First-principles data

Within RPBE on rescaled rev-vdW-DF2 geometries, Sc substituting for one Pt atom at a depth of 4.0 Å in Si-terminated PtSi(011) (axes b < a < c) (remark: the same calculation in rev-vdW-DF2 missed its lab check on pure metals) is found to have a substitutional formation energy E_form (Sc supplied by solid scandium, Pt removed to solid platinum) of 0.50 eV.

I in place of one Si atom 2.3 Å below the Mo/Si-terminated tetragonal MoSi2(110) surface was studied in BEEF-vdW on rescaled rev-vdW-DF2 geometries (remark: the same calculation in rev-vdW-DF2 missed its lab check on pure metals), where its substitution energy of I for Si (I referenced to gas-phase HI minus ½ H₂, Si to solid Si) equals 4.40 eV and its segregation energy relative to the equivalent site 4.5 Å below the surface (negative if this site is favored) equals -0.38 eV.

substitutional Sc on one Al site 4.0 Å below the Al-terminated Al₃Ta(110) surface was studied in rev-vdW-DF2 (remark: this method missed its lab check on pure metals), where its substitutional formation energy E_form (Sc supplied by solid scandium, Al removed to solid aluminum) equals 0.59 eV.

the Pd_Al point defect in the uppermost plane of the Al-terminated (110) facet of γ-TiAl (indices of the four-atom cell) was studied in r²SCAN+rVV10 on rescaled rev-vdW-DF2 geometries (remark: the same calculation in rev-vdW-DF2 missed its lab check on pure metals; the slab may have a lower magnetic state), where its substitutional formation energy E_form (Pd supplied by solid palladium, Al removed to solid aluminum) equals -0.40 eV and its segregation energy relative to the equivalent site 5.5 Å below the surface (negative if this site is favored) equals -0.20 eV.

Within rev-vdW-DF2, a single H-for-Si substitution 1.6 Å under the mixed Ni–Si termination of NiSi(010) (axes b < a < c, H sits at the side of the vacancy, whose formation is included) (remark: this method missed its lab check on pure metals; metastable, as a structure with a displaced host atom lies lower) is found to have a ΔE_sub for H replacing Si, gas-phase ½ H₂ and solid Si references of 1.51 eV and a segregation energy relative to the equivalent site 5.0 Å below the surface (negative if this site is favored) of -0.06 eV.

Within BEEF-vdW on rescaled rev-vdW-DF2 geometries, a single Ir-for-Ti substitution 0.2 Å under the mixed Si–Ti termination of Ti₅Si₃(0001) (remark: the same calculation in rev-vdW-DF2 missed its lab check on pure metals) is found to have a substitutional formation energy E_form (Ir supplied by solid iridium, Ti removed to solid titanium) of -0.67 eV and a segregation energy relative to the equivalent site 5.1 Å below the surface (negative if this site is favored) of -1.03 eV.

Ta substituted for one N atom in the top plane of the N-terminated ε-TaN(101̄1) surface (Ta relaxes off the site) was studied in rev-vdW-DF2 (remark: this method missed its lab check on pure metals), where its energy to substitute Ta for N, with Ta from Ta(s) and N released as gaseous NH₃ minus 3/2 H₂ equals 3.96 eV.

substitutional Pt at a top-layer Si site of the Si/Ti-terminated TiSi(210) surface (axes b < c < a) was studied in BEEF-vdW on rescaled rev-vdW-DF2 geometries (remark: the same calculation in rev-vdW-DF2 missed its lab check on pure metals), where its substitutional formation energy E_form (Pt supplied by solid platinum, Si removed to solid silicon) equals 0.51 eV and its segregation energy relative to the equivalent site 5.0 Å below the surface (negative if this site is favored) equals -0.15 eV.

Within r²SCAN+rVV10 on rescaled rev-vdW-DF2 geometries, Pd in place of one Al atom in the top plane of the Al-terminated Al3Ti(110) surface (remark: the same calculation in rev-vdW-DF2 missed its lab check on pure metals) is found to have a substitutional formation energy E_form (Pd supplied by solid palladium, Al removed to solid aluminum) of -0.22 eV and a segregation energy relative to the equivalent site 5.4 Å below the surface (negative if this site is favored) of -0.12 eV.

Rh_Al in RhAl(110) (Al/Rh termination, site depth 2.2 Å) was studied in rev-vdW-DF2 (remark: this method missed its lab check on pure metals), where its substitutional formation energy E_form (Rh supplied by solid rhodium, Al removed to solid aluminum) equals 3.01 eV and its segregation energy relative to the equivalent site 4.3 Å below the surface (negative if this site is favored) equals -0.08 eV.

Within RPBE on r²SCAN geometries, substitutional Sn on the Zr site in amorphous ZrB₂ (mean over sites) (remark: not checked against measurements; a learned potential made the glass) is found to have a formation energy of the substitutional atom, bulk Sn and Zr references of 3.45 eV.

Within BEEF-vdW on rescaled rev-vdW-DF2 geometries, Ir at one outermost-plane Si site of the Si-terminated C49-TiSi₂(021) slab (axes a < c < b) (remark: the same calculation in rev-vdW-DF2 missed its lab check on pure metals; the real surface would probably be partly covered by its own adatoms) is found to have a substitutional formation energy E_form (Ir supplied by solid iridium, Si removed to solid silicon) of 0.59 eV and a segregation energy relative to the equivalent site 5.4 Å below the surface (negative if this site is favored) of -0.34 eV.

substitutional Au on the Ta site in amorphous Ir₄₅Ta₅₅ (mean over sites) was studied in RPBE on r²SCAN geometries (remark: not checked against measurements; a learned potential made the glass; only 2 sites gave a value), where its formation energy of the substitutional atom, bulk Au and Ta references equals 0.92 eV.

substitutional Sc at a site 2.1 Å below the Cu(111) surface was studied in rev-vdW-DF2 (remark: this method missed its lab check on pure metals), where its substitutional formation energy E_form (Sc supplied by solid scandium, Cu removed to solid copper) equals -0.34 eV and its segregation energy relative to the equivalent site 4.1 Å below the surface (negative if this site is favored) equals -0.12 eV.

substitutional Sc at a lattice site 2.2 Å below the stepped Ir(211) surface was studied in RPBE on rescaled rev-vdW-DF2 geometries (remark: the same calculation in rev-vdW-DF2 missed its lab check on pure metals), where its substitutional formation energy E_form (Sc supplied by solid scandium, Ir removed to solid iridium) equals -2.36 eV and its segregation energy relative to the equivalent site 4.6 Å below the surface (negative if this site is favored) equals -0.58 eV.

Pd in place of one Si atom 6.1 Å below the Si-terminated CoSi2(111) surface was studied in BEEF-vdW on rescaled rev-vdW-DF2 geometries (remark: the same calculation in rev-vdW-DF2 missed its lab check on pure metals; the thin clean slab is slightly more stable with its upper planes slid), where its substitutional formation energy E_form (Pd supplied by solid palladium, Si removed to solid silicon) equals 0.87 eV.